DFT results

Task: estimate the LAK on r2SCAN geometries result for a Zn atom (bonded to 4 O; 2.59 Å from the defect) at interstitial H (charge +1; as a hydroxyl; nearest metals Ga at 2.4 Å, Zn at 2.6 Å, Ga at 3.2 Å, In at 3.2 Å and Ga at 3.4 Å) in amorphous InGaZnO4 of low density (4.75 g/cm³) (remark: such values missed their lab check; a learned potential made the glass; includes a lasting rearrangement of the glass).
Answer: quadrupole coupling C_Q of ⁶⁷Zn 16.1 MHz